Calculated properties

- Cu (Fm-3m), triangular Cu_15 adatom clusters on the (111) surface, non-reconstructed, each a single atomic layer continuing the substrate stacking, 6×6 surface unit cell, one A-step terminated (square microfacets), one B-step terminated (triangular microfacets): RPBE on rescaled PBEsol geometries (remark: not checked against measurements; includes the corners and the periodic images) energy of the A-step island minus the B-step island's 82.0 meV, energy of the A-step island minus the B-step island's (per atomic spacing of perimeter) 5.0 meV